First-principles data

ZrCp(NMe2)3 adsorbed on hydroxylated α-Al2O3(0001), with 15.3 bridging OH per nm², coverage 0.73 per nm², intact; r2SCAN+rVV10; closest H···N hydrogen-bonding contact, surface O-H as donor 2.23 Å; largest Δd(Zr-C) on adsorption -0.053 Å; largest Δd(Zr-N) on adsorption 0.046 Å; largest Δd(C-N) on adsorption 0.014 Å
hexafluorobutadiene adsorbed on hydroxylated wurtzite ZnO(10-10), with 3.0 terminal OH, 3.0 bridging OH and 3.0 H2O per nm², coverage 0.75 per nm², intact; r2SCAN+rVV10 (remark: at best metastable, as a reacted form is lower in r2SCAN+rVV10); closest H···F hydrogen-bonding contact, surface O-H as donor 2.19 Å; largest Δd(C-F) on adsorption 0.010 Å